Ti3S2Se4 [P-3m1] (on the lattice of Ge3S2Se4) was studied in DFT-HSE06, where its DOS within ~0.2 eV of E_F equals 0.121 states/eV per atom.